Simulation summary

rev-vdW-DF2 on r2SCAN+rVV10 geometries predicts that the reaction Si-H + HCl → Si-Cl + H2 of one molecule with one Si-H bond in hydrogenated amorphous silicon carbonitride (SiCN:H) with 39% H (modelled as Si36N22C28H54) (at one 1.5 Å bond picked for a low transition state, with the attacked Si bonded to 1 H, 2 N and 1 C, and the leaving H to 1 Si) (remark: not checked against measurements; the glass is a bond-switching model) has a pre-reaction complex (PRC) formation energy from the free gas molecule and the empty glass host of 0.35 eV.